We ran r2SCAN on yttrium selenate (Y$_2$(SeO$_4$)$_3$) (space group No. 167) and found that its conduction-band effective mass is 0.73 m₀.
We ran r2SCAN on Rb$_2$ZnGe (space group No. 63) and found that its conduction-band effective mass is 0.49 m₀.
When K$_3$NaPb$_2$O$_6$ (space group No. 12) is calculated with r2SCAN, the conduction-band effective mass is 0.41 m₀.
We ran r2SCAN on Bi2GeO5 (space group C2/c) and found that its conduction-band effective mass is 0.80 m₀.
We ran r2SCAN on CsMgInF$_6$ (space group No. 74) and found that its conduction-band effective mass is 0.64 m₀.
We ran r²SCAN+U on NaCeCu$_2$F$_8$ (space group No. 97) and found that its conduction-band effective mass is 7.50 m₀.
We ran r²SCAN+rVV10 on Tl$_2$TeBr$_6$ (space group No. 128) and found that its conduction-band effective mass is 0.57 m₀.
When C$_{14}$H$_{10}$F$_6$N$_2$ (space group No. 2) is calculated with r²SCAN+rVV10, the conduction-band effective mass is 11.00 m₀.